Computed values

HSE06 predicts that La2BiAs (P4/mmm) (at 1.5 GPa) has a theoretical band gap of 0.00 eV. MS2 predicts that LiSr2AgP2 (Pmmn) (remark: doubtful: it includes the strain energy of another functional's geometry) has an energy difference ΔE with respect to the P-6m2 ordered configuration of -3.361 meV atom⁻¹. HSE06 predicts that Na2ScBiSe2S2 (P2/m) (+1% biaxial strain in the (001) plane) has a theoretical band gap of 2.38 eV. PET-OMat-S (machine-learned potential) predicts that CaFePdGe2 (I-4m2) (remark: not the ground state) has a C44 of 45.37 GPa, a Poisson's ratio (Hill) of 0.252, a longitudinal wave velocity of the polycrystalline aggregate of 4.391 km/s, an aggregate shear-wave velocity VS of 2.527 km/s and a Debye temperature from elastic constants of 319.4 K.